DFT results

Compound & Space group & System & Functional & Remark & Workfunction [eV] & experiment \\
\hline
RuO$_{2}$ & P4$_{2}$/mnm, No. 136 & (001) facet, 7.8 Å film & PBEsol & - & 4.50 & RuO2 (P42/mnm): work function = 5 eV \\
TiGeSi & - & (010) surface slab, about 8 Å thick (on the ordered crystal's own axes) & MS2 & - & 4.50 & - \\
IrNiSi$_{2}$ & Pmm2, No. 25 & (110) facet, 6.7 Å film & PBEsol & - & 4.91 & - \\
ordered Ba$_{0.5}$Sr$_{0.5}$Si$_{2}$ & I$\bar{4}$m2, No. 119 & (100) facet, 4.5 Å film & PBEsol & doubtful & 2.57 & - \\
ordered HfTe$_{1.5}$S$_{1.5}$ & - & freestanding sheet & WC & doubtful & 4.70 & - \\
TiMo & Cmmm, No. 65 & (010) facet, 4.7 Å film & LDA & - & 4.81 & - \\
TiVO4 & Cmmm & (010) surface, 13.1 Å film & r²SCAN & - & 5.77 & - \\
HfZrSi2 & Pmn21 & (100) surface, 7.5 Å film & r²SCAN & - & 3.53 & - \\